Simulation summary

H/Si(001)-(2×1) (fully covered apart from the reacting sites), band of the rock of CH3 bonded to Ge (2 modes per cell) at the reacting site after the step SiH3CH3(g) → SiH3* + CH3* (at neighbouring atoms of two dimers in one row (bare Ge and bare Ge)), cell area 2.4 nm²
functional: rev-vdW-DF2
remark: the product may have lower forms
harmonic band position averaged over modes with intensities as weights: 771 1/cm

amorphous SiO2 surface model (OH coverage = 4.1 nm⁻²), band of the rock of CH3 bonded to C (mixed with the C-C stretch of CH2 bonded to C and Si; wag of CH2 bonded to C and Si; the higher in wavenumber of 2 such; one mode per cell) at the reacting site after the step O-H* + Si(nPr)Cl3 → O-Si(nPr)Cl2* + HCl, cell area 1.5 nm²
functional: DFT-PBEsol
remark: such values missed their lab check in r2SCAN+rVV10; one small patch, and a learned potential made the glass; the product may have lower forms
harmonic frequency: 1056 1/cm